## MgMn3F8 [Immm, #71], O_i^{0}, 24-atom cell
HSEsol results
calculated E_gap (HOMO-LUMO): 1.918 eV
net μ_spin per cell: 10 Bohr magnetons
max. atomic spin moment ms: 4.653 Bohr magnetons

## TiW [Cmmm, #65]
PBE+rVV10L results
remark: doubtful: it includes the strain energy of another functional's geometry
enthalpy of formation: -0.01 eV per atom